- clean GaN(10$\bar{1}$0) surface, ordered monolayer of the alcohol C18H38O (R-OH → RO* + H*, R = octadecyl, H* on a surface anion), grafting density 3.04 molecules/nm², 1 per simulation cell: r2SCAN+rVV10 on rev-vdW-DF2 geometries (remark: this kind of calculation missed its lab check; such changes were mostly too negative) vacuum level shift ΔE$_{vac}$ on coating, excluding band bending -0.12 eV